crystal & symmetry & case & functional & remark & (2+/+) thermodynamic transition level above the valence band edge [eV] & (2+/+) thermodynamic transition level below the conduction band edge [eV] & (+/0) thermodynamic transition level above the valence band edge [eV] & (+/0) thermodynamic transition level below the conduction band edge [eV] \\
\hline
HfO2 & P42/nmc & interstitial Mo & HSE06 & a lower state may be missing; less sure for a partly filled d or f shell; a charge may not be stable; the host's gap may be too narrow; this method missed its lab check & 4.60 & 1.71 & 4.72 & 1.59 \\